Crystal & Symmetry & Functional & Remark & ΔH_mix relative to GeSi8C (R3m) and PbSi8C (R3m) [meV/atom] \\
\hline
C2 Ge1 Pb1 Si16 & #8 & WC & doubtful: it includes the strain energy of another functional's geometry & 0.882 \\